DFT results

Compound; Symmetry; Case; Theory; Shortest platinum-copper distance [angstrom]; Offset Δr(Pt) from the lattice site [angstrom]
Cu; Fm-3m; In-Pt pair (In on Cu's site and Pt on Cu's site), 108-site supercell, 2.66 Å apart, on lattice sites 2.53 Å apart, sharing 4 host neighbours; r2SCAN meta-GGA; 2.54; 0.07